First-principles data

1. a-Ta₂O₅, reaction Ta-O + CH3OH → Ta-OCH3 + H-O of one molecule with one Ta-O bond, at one 2.11 Å bond picked as typical, with the attacked Ta bonded to 6 O, and the leaving O to 3 Ta at angles of 104° and 127° to the bond, in the product: r²SCAN+rVV10 (remark: a learned potential made the glass; other bonds change too; the attacked bond doesn't fully break) distance between the attacked Ta and the leaving O 2.19 Å, internuclear distance r between the attacked tantalum and the oxygen of the attacking molecule 2.10 Å, distance d(O–H) between the molecule's O and the H being transferred 3.67 Å, distance between the leaving-group oxygen and the transferring hydrogen 1.03 Å